Calculated properties

Al4NPAs2 (#160), at 9 GPa; GFN1-xTB (tight binding); atomic volume 17.5 A^3/atom